Task: estimate the r2SCAN result for a (110)-oriented TiRuCoGe surface [F-43m] (4.2 Å thick film).
Answer: density of states within about 0.2 eV of the Fermi energy 0.527 states/eV per atom, spin polarization near EF -39.14 % and largest atomic spin magnetic moment 0.788 μB

Q: What does HSE06+D3(BJ) give for a two-dimensional structure of HfTaNb2S8 [C2/m] (2 monolayers)?
A: The work function Φ is 5.6 eV.